Zr₂VAl₃ (R3̄m, no. 166) was studied in HSE06, where its compression modulus equals 115 GPa. Within MACE-MPA-0 (machine-learned potential), Ca₂Pt₃Si (R3̄m, no. 166) is found to have a compression modulus of 121 GPa. Within PET-OMat-S (machine-learned potential), Ti₂NiAl₃ (R3̄m, no. 166) is found to have a compression modulus of 127 GPa. Within PBEsol, Y₂AuZn (Pm, no. 6) is found to have a compression modulus of 74 GPa. Within PET-MAD-S 1.6 (machine-learned potential), Ga₂AlBSb₄ (R3m, no. 160) is found to have a compression modulus of 57 GPa. RuNi₃Al₄ (Im3̄m, no. 229) was studied in PBEsol, where its compression modulus equals 185 GPa. Ta₂WAl (P4/mmm, no. 123) was studied in PET-OMAD-S (machine-learned potential), where its compression modulus equals 195 GPa. Within MACE-MPA-0+D3(BJ) (machine-learned potential), Pb3SnO6 (R-3) is found to have a compression modulus of 109 GPa.